Calculated properties

compound	symmetry	theory	result	experiment
MgMn4O5	I-4m2	GGA-PBE	calculated least direct gap 0.36 eV	-
Fe2O3	Cmc21	r2SCAN+U+rVV10	energy of formation -1.52 eV per atom	Fe2O3 (haematite, R-3c): formation enthalpy -824.2 kJ/mol, or -1.708 eV/atom (298.15 K)
NaAlSe2	I4/mcm	r2SCAN meta-GGA	density 3.74 g/cm³; cohesive energy 3.64 eV/atom	-
FeIBr2	C2/c	r2SCAN meta-GGA	energy of formation -0.48 eV per atom	-
YCu3Te3	R-3	r2SCAN+rVV10	shear modulus 16 GPa; Young's modulus 44 GPa	-
CoPdP6	C2/m	r2SCAN meta-GGA	volume 15.6 Å³ per atom	-
Th2GeO6	Ccce	r2SCAN meta-GGA	volume 13.4 Å³ per atom	-
Co4Ga4Ge	R-3m	r2SCAN meta-GGA	shear modulus 89 GPa; Young's modulus 230 GPa	-
SrRu6AlAs3	P-6m2	GGA-PBE	volume 15.9 Å³ per atom	-
β′-MoO3	P21/c	r2SCAN+U	density 4.47 g/cm³; energy above competing phases -38 meV/atom	MoO3 (orthorhombic, Pnma): density 4.71 g/cm³
GdBO3	P212121	GGA-PBE	density 6.64 g/cm³; energy above competing phases 84 meV/atom; cohesive energy 6.84 eV/atom	-
Ba(PF6)2	P-421m	r2SCAN+rVV10	density 3.34 g/cm³; energy above competing phases 23 meV/atom; cohesive energy 4.51 eV/atom	-
ordered ReAs0.25P0.75	R3	r2SCAN meta-GGA	calculated band gap 0.60 eV	-
Al(SO4)F	Pnma	HSE06 hybrid DFT	calculated band gap 8.46 eV	-
CuSnF6	P-1	r2SCAN meta-GGA	energy to give off F2 5.74 eV per molecule; mass that the first step gives off as F2 21.4 %	-
CuFeCl6	P2/m	r2SCAN+U	energy of formation -0.78 eV per atom	-
LaNiBi	F-43m	r2SCAN meta-GGA	bulk modulus 77 GPa	-
(C4H4N2)(C2Br4)	P-1	r2SCAN+rVV10	energy of formation 0.15 eV per atom	-
TlCrO2	R-3m	r2SCAN+rVV10	net moment 0.71 μB per atom	-
Sr4Mn2Mo2O11	P1	r2SCAN+U	volume 13.8 Å³ per atom	-
AuXeF3	Cm	the learned potential PET-MAD	height above the crystal of the lowest other structure found, in a learned potential at its own relaxed structures -135 meV per atom	-
LaScTe3	Pnma	BEEF-vdW	net moment 0.00 μB per atom	-
VMoO5	P4/n	r2SCAN+rVV10	mean voltage with Li down to 0.05 V 1.39 V; capacity for Li down to 0.05 V 1181 mAh/g; change of volume with Li down to 0.05 V 65 %	-
H3PO2	P21212	GGA-PBE	volume 12.4 Å³ per atom	-